{"formula": "tetragonal La2Cu2O2SeS", "sg": "P4mm", "xc": "r²SCAN", "remark": "signs depend on the cell's orientation", "piezoelectric charge constant (d15) [pC/N]": 4.3, "piezoelectric charge constant (d31) [pC/N]": 0.3, "piezoelectric charge constant (d33) [pC/N]": 1.0}
{"formula": "Mg2BN2Br", "sg": "C2/c", "case": "electrons", "xc": "HSE06 + SOC", "Seebeck coefficient at 600 K and a carrier concentration of 1e+18 cm⁻³ [μV/K]": -447, "Seebeck coefficient at 600 K and a carrier concentration of 1e+19 cm⁻³ [μV/K]": -253, "Seebeck coefficient at 600 K and a carrier concentration of 1e+20 cm⁻³ [μV/K]": -93}
{"formula": "triclinic BaZnSn2F8 (barium zinc tin fluoride)", "sg": "P-1", "xc": "HSE06", "high-frequency dielectric constant": 2.93, "refractive index n": 1.71, "optical birefringence": 0.103, "below-gap reflectance": 0.069, "electronic polarisability [Å³ per formula unit]": 17.2}
{"formula": "sulvanite Cu3VS4", "sg": "P-43m", "xc": "r²SCAN", "remark": "signs depend on the cell's orientation", "piezoelectric polarisation per unit strain, e14 [C m⁻²]": -0.10}